Calculated properties

[transition-state theory on ωB97M-V//r²SCAN+rVV10] amorphous SiO2 with 4.1 OH per nm², carrying the product of O-H* + Ru(C6H6)(chd) → O-Ru(C6H6)(chd·H)*, reaction Ru(C6H6)(chd·H)* + H2 → RuH(C6H6)* + chd·H2, 1.45 nm² cell, gas at 10 Pa (remark: not checked against measurements; a lower path may exist; one patch of a glass that a learned potential made; the precursor's own reaction is doubtful; the reference surface relaxed to a lower form; the slab has a lower form): log10 of the forward rate constant from the adsorbed state (s⁻¹) at 250 °C = 1.1